Computed values

ruthenium (space group P6_3/mmc, #194), Re on Ru's site at the top of the slip by 1/3[-12-10] on (10-10) | r²SCAN (remark: not checked against measurements; the reference site may not be converged) | E_seg at the site nearest the fault plane, negative for binding: -0.008 eV | segregation energy at the lowest-energy site near the fault (negative = bound): -0.080 eV
silicon carbide (space group F-43m, #216), Hf on Si's site at the intrinsic stacking fault on (111), net charge 0 e | PBEsol on rescaled r²SCAN geometries (VASP) (remark: not checked against measurements) | E_seg at the site nearest the fault plane, negative for binding: -0.151 eV | segregation energy at the lowest-energy site near the fault (negative = bound): -0.173 eV
copper (space group Fm-3m, #225), Ag on Cu's site at the top of the slip by 1/2[1-10] on (110) | r²SCAN (remark: not checked against measurements) | E_seg at the site nearest the fault plane, negative for binding: -0.058 eV